First-principles data

Calculations on Co on Al's site in wurtzite AlN (P63mc) (charge -1, 3 unpaired electrons, no free-carrier scattering, 1e20 defects/cm³) with HSE06 (partly with r2SCAN force constants) + T-matrix and Boltzmann transport (remark: the same calculation in r2SCAN missed its lab check on dopants that give free carriers; leaves out scattering by the defect's spin or reorientation) yield a ⟨τph-def⁻¹⟩ at 2 THz (mass difference only) of 0.18 ns⁻¹, a ⟨τph-def⁻¹⟩ at 3 THz (mass difference only) of 1.1 ns⁻¹, a ⟨τph-def⁻¹⟩ at 4 THz (mass difference only) of 4.9 ns⁻¹, a ⟨τph-def⁻¹⟩ at 6 THz (mass difference only) of 74 ns⁻¹, a ⟨τph-def⁻¹⟩ at 8 THz (mass difference only) of 54 ns⁻¹ and a ⟨τph-def⁻¹⟩ at 12 THz (mass difference only) of 45 ns⁻¹. Calculations on Al on Si's site in 4H-SiC (P63mc) (4H polytype, hexagonal (h) Si site, charge -1, no free-carrier scattering, 1e20 defects/cm³, averaged over directions) with HSE06 (partly with r2SCAN force constants) + T-matrix and Boltzmann transport (remark: the same calculation in r2SCAN missed its lab check on dopants that give free carriers) yield a κ_lat at room temperature with the defects modeled as pure mass disorder of 471 W/(m K). Calculations on the complex formed by a Sn substitutional on In and a Zn vacancy defect in IGZO (P2/m) (Ga and Zn ordered in rows, charge 0, spin 1/2, on the In site with 6 O at a mean 2.19 Å, about C1 symmetry, nucleus: O with 1 Ga at 1.89 Å and 1 Zn at 1.99 Å, with the most spin) with hybrid DFT (HSE06) (remark: this charge is never the stable one) yield a PAW-sphere p spin population of the atom of 0.691 electrons. With r2SCAN+rVV10, we obtain for the reaction Al* + 3 F* + 3 Hhfac(g) → Al vacancy + Al(hfac)3(g) + 3 HF(g) at a top Al atom (originally bonded to 3 F and 3 O) on fluorinated α-Al₂O₃(0001) with 10.2×10¹⁴ F/cm² (rebuilt surface, 1.37 nm² simulation cell) (remark: this method missed its lab check on which materials etch; the starting site has a lower form; the surface has many rebuilt forms, and lower ones may exist) a net reaction energy per atom removed of 3.18 eV. With ωB97M-V/SMD//B3LYP-D4, we obtain for the aqueous reaction H3PO4 + H6O9Si3 (SMILES O[Si]1(O)O[Si](O)(O)O[Si](O)(O)O1) → Si(OH)2(OP(O)(OH)2)(OSi(OH)2(OSi(OH)3)) (undissociated molecules at 1 mol/L in pure water, no explicit solvent) (remark: checked against only a few measurements) a reaction free energy at 25 °C of 6.8 kJ mol⁻¹ and an electronic energy change of the reaction of -54.2 kJ mol⁻¹. Calculations on Si on Hf's site (3.4 Å into the amorphous HfO2 from the electrode's outer plane; nearest its centre are Si at 0.0 Å, O at 1.6 Å and O at 1.7 Å) in a stack of a-HfO₂/a-SiO₂ capacitor with TiN(001) top and bottom electrodes and an extra 1.7 O atoms per nm² with PBEsol on r2SCAN geometries (remark: atoms' shifts narrowly missed their lab check; one small model of the interface; includes a wider rearrangement of the stack) yield a defect-induced initial-state O 1s core-level shift for one atom 3.5 Å from the defect center of 0.00 eV, a defect-induced initial-state O 1s core-level shift for one atom 3.6 Å from the defect center of -0.12 eV and a defect-induced initial-state Ti 2p core-level shift for one atom 3.7 Å from the defect center of -0.10 eV. With r2SCAN ΔSCF, we obtain for the complex formed by a C substitutional on Si and an O interstitial in beta-silicon nitride (charge -2, atom: N with 1 C at 1.43 Å and 2 Si at 1.77 to 1.79 Å, 1.4 Å from the defect) (remark: such values missed their lab check) a N 1s BE shift referenced to the same crystallographic site in the pristine host of -0.11 eV, a N 1s binding energy minus its site-averaged value in the defect-free lattice of -0.01 eV, an initial-state contribution to the N 1s core-level shift relative to the same site in the perfect crystal of -0.03 eV and a final-state contribution to the N 1s core-level shift relative to the same site in the perfect crystal of -0.08 eV. Calculations on the ligand transfer Cl* + Al(CH3)3 → CH3* + AlCl(CH3)2, which hands CH3 to a top Cu atom (originally bonded to 4 Cl) on CuCl₂ surface with (001) orientation (1.67 nm² supercell) with transition-state theory on HSE06-D3(BJ)//r2SCAN+rVV10 (remark: r2SCAN+rVV10 missed its lab check on barriers; a higher saddle may lie on the way; a lower magnetic state may exist; a lower path may exist; a spin crossing wasn't calculated; its electronic state is in doubt) yield a log10 of the rate in s⁻¹ at which a free site reacts over the barrier with the gas at 1 Torr, 150 °C of -9.0, a log10 of the rate in s⁻¹ at which a free site reacts over the barrier with the gas at 1 Torr, 250 °C of -7.2, a log10 of the rate in s⁻¹ at which a free site reacts over the barrier with the gas at 1 Torr, 350 °C of -5.9, a common logarithm of the elementary-step rate constant in s⁻¹ at 150 °C, referenced to the adsorbed state of -2.9, a common logarithm of the elementary-step rate constant in s⁻¹ at 250 °C, referenced to the adsorbed state of 0.0 and a common logarithm of the elementary-step rate constant in s⁻¹ at 350 °C, referenced to the adsorbed state of 1.9. With rev-vdW-DF2, we obtain for an ordered monolayer of the aminosilane C12H29NSi (O-H* + R-SiMe2(NMe2) → O-SiMe2R* + HNMe2, R = octyl) on α-quartz SiO₂(0001) surface with a geminal silanol density of 9.7 nm⁻² (molecular coverage 1.95 nm⁻², 2 per periodic cell) (remark: this kind of calculation missed its lab check; such tilts were far too large) an average tail tilt angle from the surface normal of 64.5 degrees. Calculations on a B substitutional on Si in zinc-blende Ge₀.₅Si₀.₅ (ordered approximant, net defect charge -1 e, 1×10²⁶ defects/m³, e-ph scattering omitted) with HSE06 (partly with r2SCAN force constants) + T-matrix and Boltzmann transport (remark: the same calculation in r2SCAN missed its lab check on dopants that give free carriers; the real, disordered material conducts heat much less well) yield an average inverse phonon lifetime due to defects at 0.5 THz of 0.0010 ns⁻¹, an average inverse phonon lifetime due to defects at 1 THz of 0.019 ns⁻¹, an average inverse phonon lifetime due to defects at 1.5 THz of 0.12 ns⁻¹, an average inverse phonon lifetime due to defects at 2 THz of 0.58 ns⁻¹, an average inverse phonon lifetime due to defects at 3 THz of 13 ns⁻¹ and an average inverse phonon lifetime due to defects at 4 THz of 42 ns⁻¹. With PBEsol on r2SCAN geometries, we obtain for interstitially incorporated Na in amorphous Ta₄N₅ (relaxation started from the biggest holes in the network, averaged over sites) (remark: the same calculation in r2SCAN missed its lab check; a learned potential made the glass; the glass settled further at some sites; single hops understate the barrier to diffusion) a lowest hopping barrier (single jump) of 1.98 eV and a solution energy at the saddle point of the lowest-barrier hop, relative to bulk Na of 2.01 eV. With scalar-relativistic LDA, we obtain for a single gas-phase pair of neutral V and Zr atoms (for the lowest-energy unrestricted determinant found) (remark: unlike r2SCAN's) a net number of unpaired electrons at 1.6 Å of 3. Calculations on a Si atom (bonded to 2 N and 2 C) of intact adsorbed SiMe2(NMe2)2 on (2×2) phase of fcc-site O on Ir(111) at 1/4 ML coverage (surface coverage 0.98 nm⁻²) with r2SCAN on r2SCAN+rVV10 geometries yield a Bader atomic charge q(Si) in the electronic ground state of 2.93 e. With hybrid DFT (HSE06), we obtain for a Cu substitutional on Hf in ordered Hf₀.₅Zr₀.₅O₂ (Pc) (polar orthorhombic phase, Hf and Zr in alternate (001) planes, charge 0, spin 3/2, about C1 symmetry, nucleus: Cu with 6 O at 1.96 to 2.17 Å, part of the defect and with the most spin) (remark: not checked against measurements; a lower, rearranged state exists) a ⁶³Cu quadrupole coupling constant CQ of -8.98 MHz and a η of 0.65. With DFT (LDA), we obtain for polar orthorhombic (Pca21) HfO₂ with Er on 12.5% of the cation sites and compensating vacancies on 3.12% of the O sites (zero stress, single Hf₂₈Er₄O₆₂ SQS, homogeneous polarization switching via the tetragonal phase) (remark: not checked against measurements) a ferroelectric switching barrier of 32.2 meV per formula unit, an energy offset of the reversed-polarization state from the starting state, without dopant migration of 30.5 meV per formula unit and a half of the polarisation reversal 2P_s along the c-axis of 39.3 μC cm⁻². With DFT (r2SCAN), we obtain for Te on As's site in zinc-blende InAs (F-43m) (charge +1) an off-center displacement of Te of 0.00 angstrom. With harmonic transition-state theory on optB88-vdW//rev-vdW-DF2, we obtain for decomposition of adsorbed CHCC to adsorbed CH and adsorbed C2 on Al-terminated θ-CuAl₂(001) (remark: the same calculation in rev-vdW-DF2 missed its lab check on barriers; the surface itself rearranges) a log10(k1/s⁻¹), forward step, T = 200 °C of -0.8, a log10(k1/s⁻¹), forward step, T = 300 °C of 1.6 and a log10(k1/s⁻¹), forward step, T = 400 °C of 3.3. Calculations on antipolar Pbca-Hf₀.₅Zr₀.₅O₂ with 6.25% of the host cations replaced by silicon (on a (001) polar-phase template at -3% epitaxial strain, in its own energetically favored orientation, one Hf₁₅Zr₁₅Si₂O₆₄ quasirandom configuration) with r2SCAN+rVV10 (remark: not checked against measurements) yield a shortest lattice parameter of the pseudocubic cell of 4.872 angstrom, an intermediate pseudocubic lattice parameter of 5.135 angstrom and a maximum pseudocubic lattice parameter of 5.225 angstrom. With ωB97M-V/SMD//B3LYP-D4 with 12 explicit outer waters plus a DLPNO-CCSD(T) correction found without them, we obtain for the equilibrium [PtCl₂(H₂O)₂](aq) + Cl⁻(aq) ⇌ [PtCl₃(H₂O)]⁻(aq) + H₂O (remark: the same calculation in ωB97M-V/SMD missed its lab check; the method's mean absolute error on like measurements is 2.3 log units) a lg K for complex formation at 25 °C of 4.9. Calculations on a free-standing (110) slab, 0.4 nm thick, of cobalt aluminide (Pm-3m) (2 ML, T = 300 K, I ∥ [001]) with RPBE on rescaled PBEsol geometries (remark: not checked against measurements; functionals differ widely on its moments) yield a ballistic conductance per unit width of 7.81 G₀/nm, a ballistic conductance per unit area of 1.49 ×10¹⁵ S/m², a ballistic conductance per area normalized to the bulk value of 3.19, a ratio of electrical conductivity to that of the bulk for a common constant relaxation time of 3.03 and a relative contribution of the majority spin channel to the total ballistic conductance of 44 %. With r2SCAN ΔSCF on r2SCAN+rVV10 geometries, we obtain for an N atom (bonded to 3 H, and to Ru of the surface) of intact adsorbed NH3 on bare RuAl(110) (coverage 1.00 per nm²) (remark: not checked against measurements) a N 1s binding energy shift relative to N bonded to 3 H in gas-phase NH₃, with the work function of the adsorbate-free surface added of -0.53 eV, a N 1s BE shift due to initial-state effects, relative to N with bonds to 3 H in NH₃ vapor, with the adsorbate-free surface's WF added of 2.74 eV and a core-hole screening part of ΔEB(N 1s) relative to N coordinated by 3 H in NH₃(g), with the adsorbate-free work function Φ added of -3.27 eV. With PBEsol ΔSCF on r2SCAN+rVV10 geometries, we obtain for a surface Co atom (bonded to 7 Si, and to C of the adsorbate; 0.3 Å below the adsorbate-free surface's top heavy atom) beside intact adsorbed W(CO)6 on Si-terminated bare CoSi₂(111) surface (outermost trilayer Si-Co-Si) (surface coverage 0.91 nm⁻²) (remark: its lab check passed, but had no case like this; partly dissociated, with a bond stretched by over 18%; at best metastable, as a reacted form is lower) a binding energy offset of the cobalt 2p3/2 photoemission peak from the substrate's own peak of 0.49 eV. With LAK on r2SCAN geometries, we obtain for a Ga atom (bonded to 5 O at 1.87 to 2.00 Å) in amorphous 3:1:2 indium-gallium-zinc oxide (undefected host, quenched structure no. 6) (remark: such values missed their lab check; a learned potential made the glass) a ⁷¹Ga QCC (C_Q) of 10.4 MHz. With scalar-relativistic ωB97M-V, we obtain for a single gas-phase pair of neutral Mn and Fe atoms (for the lowest-energy unrestricted determinant found) (remark: unlike r2SCAN's) a net number of unpaired electrons at 1.2 Å of 1, a net number of unpaired electrons at 1.3 Å of 1 and a net number of unpaired electrons at 1.4 Å of 1.